alpha-NbPd3 (under biaxial strain of +1.2% in the (001) plane) was studied in SCAN, where its density of states within about 0.2 eV of the Fermi level equals 0.439 states/eV per atom, its mean Fermi velocity equals 4.752 10⁵ m/s, its energy relative to the unstrained cell equals 3.964 meV/atom and its mean in-plane stress, positive in tension equals 3.536 GPa.
Zr4IrZn3 in Pmmm, No. 47 was studied in PET-MAD-S 1.6 (machine-learned potential) (remark: doubtful: it relaxed to a cell whose proportions differ from the given one's by over 8%), where its volume equals 18.1 Å³/atom.
BaSrAg2BiSb in Imm2 was studied in r2SCAN, where its energy of formation equals -0.82 eV/atom.
PbCd2SnS4 in Pmmm, No. 47 was studied in SevenNet-l3i5 (machine-learned potential) (remark: without LO-TO splitting), where its top optical phonon equals 257 cm-1.
In2SnC in P63/mmc was studied in r2SCAN, where its density of states within about 0.2 eV of the Fermi level equals 0.215 states/eV per atom.
Within HSE06, SnPbSi4CGe5 in R3, No. 146 (under biaxial strain of +2.4% in the (0001) plane) is found to have a density of states within about 0.4 eV of the Fermi level of 0.058 states/eV per atom.
Co5Pd3 in R3m, No. 160 (P = 5 GPa) was studied in PBEsol, where its theoretical band gap equals 0.00 eV.
Na3TaSeTe3 in R3m, No. 160 was studied in PBEsol, where its bulk modulus equals 19 GPa.